Q: What does HSE06+BSE give for dolomite-type SrMgC$_2$O$_6$ (+2% biaxial strain in the (0001) plane)?
A: The binding energy E$_{bind}$ of the lowest momentum-direct exciton is 3.090 eV, the E$_{opt}$ (first bright exciton) is 6.386 eV and the n at 589 nm including e–h interaction is 1.704.

Task: estimate the HSE06+BSE result for RbN3 in P4/mmm.
Answer: binding energy E$_{bind}$ of the lowest momentum-direct exciton 2.910 eV

Q: What does G0W0+BSE give for Na$_2$YGaS$_4$ in I$\bar{4}$?
A: The binding energy E$_{bind}$ of the lowest momentum-direct exciton is 0.714 eV, the E$_{opt}$ (first bright exciton) is 3.980 eV and the n at 589 nm including e–h interaction is 2.126.

Q: What does HSE06+BSE give for wurtzite BeS (+1.5% biaxial strain in the (11-20) plane, other dimensions held) (remark: doubtful: the reference from which the result counts may be unsound)?
A: The binding energy E$_{bind}$ of the lowest momentum-direct exciton is 0.306 eV.

Task: estimate the HSE06+BSE result for Rb$_3$LaCl$_6$ in C2/m (remark: doubtful).
Answer: binding energy E$_{bind}$ of the lowest momentum-direct exciton 2.272 eV, E$_{opt}$ (first bright exciton) 4.368 eV and n at 589 nm including e–h interaction 1.722

Q: What does HSE06+BSE give for Rb$_2$BeO$_2$ in I4/mmm?
A: The binding energy E$_{bind}$ of the lowest momentum-direct exciton is 0.966 eV and the n at 589 nm including e–h interaction is 1.758.

Task: estimate the HSE06+BSE result for KRbSiF$_2$Cl$_4$ in Cm.
Answer: binding energy E$_{bind}$ of the lowest momentum-direct exciton 1.675 eV, E$_{opt}$ (first bright exciton) 4.958 eV and n at 589 nm including e–h interaction 1.702

Task: estimate the HSE06+BSE result for Sc$_2$CaSnO$_6$ in R3.
Answer: binding energy E$_{bind}$ of the lowest momentum-direct exciton 0.619 eV, E$_{opt}$ (first bright exciton) 4.852 eV and n at 589 nm including e–h interaction 2.066

Q: What does HSE06+BSE give for Cs$_2$TlCl$_3$ in Immm (-1.5% biaxial strain in the (001) plane)?
A: The binding energy E$_{bind}$ of the lowest momentum-direct exciton is 1.232 eV, the E$_{opt}$ (first bright exciton) is 3.850 eV and the n at 589 nm including e–h interaction is 1.938.

Task: estimate the HSE06+BSE result for Mg4GaNbO8 in F-43m.
Answer: binding energy E$_{bind}$ of the lowest momentum-direct exciton 0.940 eV and n at 589 nm including e–h interaction 1.949

Q: What does HSE06+BSE give for CaZr$_2$SeO$_8$ in Cmmm?
A: The binding energy E$_{bind}$ of the lowest momentum-direct exciton is 0.720 eV and the n at 589 nm including e–h interaction is 2.105.

Task: estimate the HSE06+BSE result for LuAlO$_3$ in R32 (remark: doubtful).
Answer: binding energy E$_{bind}$ of the lowest momentum-direct exciton 0.627 eV, E$_{opt}$ (first bright exciton) 5.525 eV and n at 589 nm including e–h interaction 2.004
Experimentally, LuAlO3 (Pnma) has a refractive index of 1.94 (single crystal, at 365 nm, Ce-activated).